r²SCAN-D4//ωB97X-D3(BJ) gives the gas-phase EI fragmentation pathway Pt(CO)4 + e⁻ → [Pt(CO)3]⁺ + CO + 2e⁻ (remark: not checked against measurements) a thermochemical threshold energy at 0 K of 9.53 eV. r²SCAN-D4//ωB97X-D3(BJ) gives H⁺ fragment ion production via e⁻ + CHFClI → CFClI + H⁺ + 2e⁻ in the gas phase a thermochemical threshold energy at 0 K of 17.41 eV. r²SCAN-D4//ωB97X-D3(BJ) predicts that O⁺ fragment ion production via e⁻ + CF3NO → CF3N + O⁺ + 2e⁻ in the gas phase (parent molecule: trifluoronitrosomethane) has a thermochemical threshold energy at 0 K of 18.54 eV. CCSD(T)//ωB97X-D3(BJ) gives Ti⁻ production from gas-phase TiS by electron attachment with S atom loss (remark: not checked against measurements; some of this molecule's thresholds have a large triples correction) a thermochemical threshold energy at 0 K of 4.66 eV. B2GP-PLYP-D3(BJ)//ωB97X-D3(BJ) gives the gas-phase ion-pair formation e⁻ + [GaF3]2 → GaF3⁺ + GaF3⁻ + e⁻ (remark: not checked against measurements) a thermochemical threshold energy at 0 K of 14.05 eV. CCSD(T)//ωB97X-D3(BJ) predicts that the gas-phase dissociative ionization e⁻ + BMe3(OH2) → BMe2(OH2)⁺ + CH3 + 2 e⁻ (remark: not checked against measurements) has a thermochemical threshold energy at 0 K of 8.91 eV. PBE0-D3(BJ)//ωB97X-D3(BJ) predicts that AlCl2(OH2)⁺ formation from gas-phase AlCl3(OH2) (e⁻ + AlCl3(OH2) → AlCl2(OH2)⁺ + Cl + 2e⁻) (remark: not checked against measurements) has a thermochemical threshold energy at 0 K of 11.51 eV. ωB97M-V//ωB97X-D3(BJ) predicts that the gas-phase dissociative electron attachment e⁻ + GeOBr → GeBr⁻ + O (remark: not checked against measurements) has a thermochemical threshold energy at 0 K of 2.66 eV. ωB97M-V//ωB97X-D3(BJ) gives the gas-phase dissociative ionization e⁻ + dmp → CH2NMe2⁺ + C2H4 + 2 e⁻ (parent molecule: 3-dimethylaminopropyl radical) (remark: not checked against measurements) a thermochemical threshold energy at 0 K of 6.11 eV. r²SCAN-D4//ωB97X-D3(BJ) gives the gas-phase dissociative ionization e⁻ + NiCp(allyl) → Ni(allyl)⁺ + Cp + 2 e⁻ (remark: not checked against measurements) a thermochemical threshold energy at 0 K of 10.82 eV. PBE0-D3(BJ)//ωB97X-D3(BJ) predicts that the gas-phase dissociative electron attachment e⁻ + SnEt4 → SnEt3 + C2H5⁻ (remark: not checked against measurements) has a thermochemical threshold energy at 0 K of 3.03 eV. ωB97M-V//ωB97X-D3(BJ) gives the gas-phase dissociative ionization e⁻ + ZrCp2Cl2 → ZrCp2Cl + Cl⁺ + 2 e⁻ (remark: not checked against measurements) a thermochemical threshold energy at 0 K of 17.35 eV.